{"formula": "ZrTaC2", "sg": "No. 123", "xc": "GGA-PBE", "mean ρ0 × λ over crystal directions [10⁻¹⁶ Ω m²]": 10.13, "basal-plane ρλ [10⁻¹⁶ Ω m²]": 10.43, "ρλ product along [001] [10⁻¹⁶ Ω m²]": 9.564, "polycrystalline Poisson's ratio ν (Hill average)": 0.203, "speed of sound (longitudinal, polycrystalline) [km s⁻¹]": 7.272, "polycrystalline shear wave velocity [km s⁻¹]": 4.437}
{"formula": "tetragonal NaNbO3", "sg": "P4/mbm", "case": "+1% biaxial strain in the (110) plane", "xc": "GGA-PBE", "remark": "doubtful", "average electron effective mass [mₑ]": 0.42}